First-principles data

Compound & Space group & System & Functional & K$_0$ [GPa] \\
\hline
dihafnium silicide & R$\bar{3}$m, #166 & on the lattice of Ti2Si & rev-vdW-DF2 & 201 \\
Al$_8$P$_7$As & R3, #146 & - & GFN1-xTB (tight binding) & 66 \\
TiCs$_4$GeCl$_{12}$ & R$\bar{3}$m, #166 & - & PET-OMat-S (machine-learned potential) & 9 \\
TaNb3C4 & Cmmm & - & PET-MAD-S 1.6 (machine-learned potential) & 220 \\